A15 Nb3Si (space group Pm-3n), Hf substituting for Nb, 1 in 24 by optB86b-vdW (remark: doubtful: it includes the strain energy of another functional's geometry) => substitution energy 0.3 eV